Simulation summary

compound	symmetry	theory	result
C₅H₉N₉O₂S	P1̄	r2SCAN+rVV10	electron effective mass m_e* at 17° from a 2.2 m_0; conduction-band effective mass at 18° to the b direction 4.8 m_0
KNaPdCl6	P312	r2SCAN+SOC	valence-band spin splitting 27 meV; conduction-electron spin splitting 5 meV